Compound & Space group & Method & Result \\
\hline
Zr6Zn23As & Fm-3m, No. 225 & r2SCAN & CIE 1976 lightness 77; redness (a*) 0.00; CIE b* 1; C* 1 \\
CaSc3Pt4 & P4/mmm, No. 123 & r2SCAN & ωp 6.47 eV; root-mean-square Fermi velocity 7.77 ×10⁵ m/s; bulk resistivity × electron mean free path 9.38 ×10⁻¹⁶ Ω m²; plasma frequency along the direction where it is lowest 6.46 eV; largest principal value of ωp 6.51 eV; ρλ product along the best axis 9.13 ×10⁻¹⁶ Ω m² \\
Y5Co2Pd & I4/mcm, No. 140 & r2SCAN & volume dependence of the magnetic moment, ∂ln m/∂ln V 2.56; bulk modulus of elasticity 65.1 GPa \\
GaRhO3 & Cmc2_1, No. 36 & r2SCAN+rVV10 shifted to the HSE06 gap & na(589 nm) 2.54; index of refraction for b-polarized light (589 nm) 2.35; refractive index at 589 nm for light polarized along c 2.50 \\
TiCo2Rh & P4/mmm & r2SCAN & nearest-neighbour spacing d(Co–Co) 2.52 angstrom; dNN(Ti–Rh) 2.52 angstrom \\
NaPtF6 & R-3 & r2SCAN & ωp 0.33 eV; root-mean-square Fermi velocity 0.53 ×10⁵ m/s; bulk resistivity × electron mean free path 252 ×10⁻¹⁶ Ω m²; plasma frequency along the direction where it is lowest 0.33 eV; largest principal value of ωp 0.34 eV; ρλ product along the best axis 243 ×10⁻¹⁶ Ω m² \\
RbLa2Br7 & Cmmm & r2SCAN+rVV10 shifted to the HSE06 gap & direct-transition absorption onset at α = 1 × 10⁴ cm⁻¹ 4.53 eV; calculated absorption edge offset above Eg 0.27 eV; direct-transition absorption onset at α = 10 × 10⁴ cm⁻¹ 5.29 eV; linear absorption coefficient (direct transitions, 589 nm) 0.00 per μm; ideal solar conversion efficiency of a 0.5 micron thick PV cell without phonon-assisted absorption 0.0 % \\
CaAg2Bi2 & Cmcm, No. 63 & r2SCAN+rVV10 & unscreened free-carrier plasma energy ħω_p 4.87 eV; minimum principal-axis bare plasma energy ħω_p,min 3.55 eV; lowest-energy plasmon 11.23 eV; Q_LSP (−ε′/ε″) at 633 nm 0.62; solar-weighted absorptance of an optically thick sample 35 %; light transmittance τv of a 10 nm layer 44 % \\
Pt4Cu3Ge & I4/mmm, No. 139 & r2SCAN & EFG tensor eigenvalue Vzz for Ge -2.45 ×10²¹ V/m²; EFG asymmetry parameter η at the Ge site 0.00; unsigned quadrupole coupling constant (QCC) of Ge 11.6 MHz; max. NQR freq. (Ge) 1.94 MHz \\
V3Cr & R-3m & r2SCAN & cell volume per atom 13.1 Å^3/atom \\
Rb2CaHf3O8 & R3m & r2SCAN + SOC & valence-band spin splitting 2 meV; conduction-band spin splitting 0.00 meV \\
ordered Mg0.5Zn0.5O & I-42d, No. 122 & r2SCAN & splitting of the top two valence bands 0.00 eV \\